When Hg<sub>2</sub>CdSTe<sub>2</sub> (space group Cmc2<sub>1</sub>) is calculated with Stillinger-Weber (force field), the bulk modulus K is 48 GPa.
We ran DFT (PBEsol) on AlWN<sub>2</sub> (space group P3m1) and found that its formation energy is -0.79 eV atom⁻¹.
We ran DFT (PBEsol) on ScLa<sub>4</sub>Mg<sub>3</sub>(110) surface (space group P4/mmm) (13.7 Å film) and found that its average DOS within approximately ±0.2 eV of the Fermi level is 1.374 states/eV per atom.
We ran hybrid DFT (HSE06) on Ir<sub>5</sub>V(100) surface (space group Cmmm) (7.6 Å film) and found that its work function Φ is 5.29 eV.